First-principles data

At the DFT (r2SCAN) level, CdZnSc4O8 (space group F-43m) (at 20 GPa) shows a V/N of 11.4 Å³/atom.